{"compound": "GaSrLi3Se4", "space_group": "Pnma, #62", "method": "DFT (r2SCAN)", "atomic volume [Å3/atom]": 25}
{"compound": "Nb2SrO5", "space_group": "P2/m, #10", "method": "DFT (r2SCAN)", "atomic volume [Å3/atom]": 13}
{"compound": "CaScGaH2", "space_group": "I4mm", "method": "DFT (r2SCAN)", "formation enthalpy [eV atom⁻¹]": -0.6}
{"compound": "Y2Mn3Ga", "space_group": "R-3m", "method": "DFT (r2SCAN)", "atomic volume [Å3/atom]": 20}
{"compound": "cubic Rb2TeI6", "method": "diffusion Monte Carlo on cohesion (with LDA's fixed nodes)", "DMC cohesive energy [eV atom⁻¹]": 2.18}
{"compound": "MoIn2O5", "space_group": "C2/c, #15", "method": "PET-OMat, harmonic, on a structure that the potential relaxed and DFT didn't", "lowest zone-center optical phonon frequency (MLIP, imaginary shown as negative) [cm^-1]": 93, "maximum phonon frequency at Γ from a machine-learned interatomic potential (no NAC) [cm^-1]": 677, "phonon ω_min over cell-doubling q (ML potential, < 0 if imaginary) [cm^-1]": 45, "frequency of the most unstable phonon mode with a machine-learned interatomic potential (negative, or 0 if all modes are stable) [cm^-1]": 0, "highest phonon frequency from a machine-learned interatomic potential [cm^-1]": 694, "average phonon frequency from a machine-learning interatomic potential [cm^-1]": 325}
{"compound": "Al4In3RbSe8", "space_group": "P1, #1", "method": "r²SCAN+rVV10", "ρ [g/cm³]": 4.44, "decomposition energy (negative if stable) [meV atom⁻¹]": 37, "atomisation energy per atom [eV atom⁻¹]": 3.76}
{"compound": "Li2Y2Ge2Mo9O24", "space_group": "R3m, #160", "method": "r²SCAN+rVV10", "decomposition energy (negative if stable) [meV atom⁻¹]": 37}
{"compound": "MgSr3GeP4", "space_group": "P21/c, #14", "method": "DFT (r2SCAN)", "atomic volume [Å3/atom]": 26}
{"compound": "Mn2Fe2AlB4", "space_group": "Immm", "system": "double counting: fixed, bands: r2scan, kelvin: 600", "method": "r²SCAN+DMFT at 600 K with a fixed double counting", "DMFT magnetic-ion character of the band-edge states (lesser of the two edge values, 0 if there is no gap or a broad band defines it) [%]": 0.00}
{"compound": "BiCuC2O6", "space_group": "P3121, #152", "method": "r²SCAN+rVV10", "atomic volume [Å3/atom]": 11}
{"compound": "Mn3AlB", "space_group": "Pm-3m", "method": "SCAN", "formation enthalpy [eV atom⁻¹]": -0.1}
{"compound": "BiSc2AlTe5", "space_group": "Pm", "method": "r²SCAN+rVV10", "atomic volume [Å3/atom]": 31}
{"compound": "PdVAs", "space_group": "P-62m, #189", "system": "double counting: fixed, bands: r2scan, kelvin: 600", "method": "r²SCAN+DMFT at 600 K with a fixed double counting", "DMFT magnetic-ion character of the band-edge states (lesser of the two edge values, 0 if there is no gap or a broad band defines it) [%]": 0.00}
{"compound": "MoMg3N4", "space_group": "C2/m, #12", "method": "DFT (r2SCAN)", "atomic volume [Å3/atom]": 12}
{"compound": "Ta2MgN4", "space_group": "Cc, #9", "method": "B3LYP", "formation enthalpy [eV atom⁻¹]": -1.2}